Computed values

| Formula | Space group | Case | Method | Result |
|---|---|---|---|---|
| SnSiGe2 (1 1 0) surface | No. 122 | slab thickness 6.3 Å, H-passivated | LDA | electron affinity 3.6 eV |
| SnPb3O4 | I4mm | sheet, 3 layers | r²SCAN+rVV10 | cleavage energy 0.5 J/m2 |